Simulation summary

CH2CHC adsorbed on Ir(100) was studied in rev-vdW-DF2, where its smallest bond length between C of the adsorbate and Ir of the surface equals 1.97 Å, its largest C-C bond length inside the adsorbate equals 1.45 Å and its longest C–H bond in the adsorbed species equals 1.10 Å.